Compound  Symmetry  System  Theory  Remark  log10 of the equilibrium concentration of dissolved C in atoms per host atom at 100 °C  log10 of the equilibrium concentration of dissolved C in atoms per host atom at 400 °C  log10 of the equilibrium concentration of dissolved C in atoms per host atom at 800 °C
AlTi  #123  C(i), in equilibrium with CH4 and H2 at 1 bar each, compound phases excluded  r2SCAN meta-GGA  not checked against measurements; run without spin, though r2SCAN would give the crystal moments; beyond the dilute limit, so only a formal value  2.4  3.5  4.2